* amorphous InGaZnO_x (In/Ga/Zn molar ratio 1/2/1), Zn atom (bonded to 4 O; to 5 O without the defect; 2.43 Å from the defect) at interstitial H (charge +1; as a hydroxyl; nearest metals Zn at 2.4 Å, In at 2.6 Å, In at 2.6 Å, Ga at 2.9 Å and Ga at 3.0 Å): DFT (r2SCAN) (remark: not checked against measurements; a learned potential made the glass; without the cell's charged background, about 0.2 eV higher per unit of positive charge; with the core hole its sign may differ) Zn 1s XPS binding energy shift (initial-state approximation) referenced to the mean of all Zn sites in the defect-free film 0.20 eV, initial-state contribution to the Zn 1s binding energy shift, referenced to the same atom with no defect present 0.32 eV